Al₁₀MoNb in R3̄, #148 ([0001] axis strained uniaxially by -2%) was studied in DFT (PBE), where its density of states within about 0.4 eV of the Fermi level equals 0.209 states/eV per atom.
Within DFT-LDA, O₅TaV in Pmm2, #25 is found to have a lattice constant a of 3.688 Å, a lattice constant b of 6.887 Å, a lattice constant c of 6.037 Å, a density of 6.756 g/cm³ and a mean distance to the nearest neighbour of 1.829 Å.
Within HSE06 hybrid DFT, ordered AlP₀.₄As₀.₆ in I4̄m2, #119 (+2% [100] uniaxial strain, lateral dimensions fixed) is found to have a calculated smallest direct gap of 2.193 eV.
In5AlN3As3 in Cm (+0.75% uniaxial strain along [010]) was studied in SevenNet-0 (machine-learned potential), where its energy relative to the unstrained cell equals 0.160 meV/atom and its uniaxial stress, positive in tension equals 0.329 GPa.